Calculated properties

| Crystal | Space group | Case | Method | Remark | Electron effective mass [electron masses] | expt. |
|---|---|---|---|---|---|---|
| GeSb2Te4 | - | sheet, -1% uniaxial strain along a shortest lattice vector | GGA-PBEsol | - | 0.11 | - |
| PN2Br5 | P1 | - | DFT-LDA | doubtful | 1.38 | - |
| orthorhombic carbon disulfide | #60 | external pressure of 1.5 GPa | optB88-vdW | doubtful | 1.08 | - |
| orthorhombic Bi3NbO7 | #20 | - | r²SCAN | - | 0.66 | - |
| guanajuatite (bismuth selenide) | - | uniaxial [010] strain of -0.75% | GGA-PBEsol | - | 0.19 | unstrained Bi2Se3 (trigonal, R-3m): electron mass 0.15 m_e (density-of-states) |
| 2H delafossite copper gallium oxide | - | uniaxial [0001] strain of +2% | GGA-PBEsol | - | 0.44 | - |
| rhombohedral LaInS2 | #166 | external pressure of 1 GPa | AM05 | - | 1.15 | - |
| rhombohedral bismuth telluride | - | uniaxial [0001] strain of +2.4% | HISS | - | 0.13 | unstrained Bi2Te3 (tetradymite, R-3m): electron mass 0.58 m_e (density-of-states) |
| monoclinic Ba2BiTaO6 | - | - | BLYP | - | 0.48 | - |
| triclinic Rb2TeSeS4 | #1 | - | GGA-PBEsol | - | 0.87 | - |
| La2Te2S | R-3m | +3% biaxial strain in the (0001) plane | rev-vdW-DF2 | - | 0.68 | - |
| orthorhombic Na2PtS2 | #71 | uniaxial [010] strain of +1.6% | GGA-PBEsol | doubtful | 0.40 | - |
| triclinic C12H10Cl2HgN2O4 | #2 | - | HSE06+D3(BJ) | - | 6.05 | - |
| tetragonal silica | #122 | external pressure of 6 GPa | r²SCAN | - | 0.49 | SiO2 (amorphous): electron mass 0.5 m_e (film, tunnelling effective mass, thermally grown thin oxide, Fowler-Nordheim tunnelling) |
| monoclinic Te2SeSO8 | #8 | - | GGA-PBEsol | - | 0.51 | - |
| CuCd2GaS4 | I-42m | -1.5% uniaxial strain along [001] | HSE | - | 0.18 | - |